Simulation summary

* GaN, P-Be pair (P_N–Beᵢ), charge +1, spin 1/2, about Cs symmetry, nucleus: Ga with 4 N at 1.93 to 1.94 Å, 4.57 Å from the atom with the most spin: PBEsol on HSE06 geometries (remark: this charge is never the stable one) quadrupole coupling eQVzz/h of ⁶⁹Ga -4.72 MHz, net spin on the atom (in its Voronoi cell) 0.009 electrons
* β-Ga₂O₃ in No. 12, Ag atom occupying a Ga lattice site (Ag_Ga), charge 0, spin 1, on the Ga site with 6 O at a mean 2.00 Å, about Cs symmetry, nucleus: Ga with 4 O at 1.83 to 1.86 Å, 3.36 Å from the atom with the most spin, mean of 2 alike: DD-PBE0 on HSE06 geometries quadrupole coupling eQVzz/h of ⁶⁹Ga 13.0 MHz, net spin on the atom (in its Voronoi cell) 0.001 electrons